Simulation summary

We ran PET-OMAD-S (machine-learned potential) on a freestanding sheet of Sn$_{4}$TeS$_{5}$Se$_{2}$ and found that its energy of mixing from Sn2S3Se and Sn2Te3Se as such sheets is 8.757 meV/atom.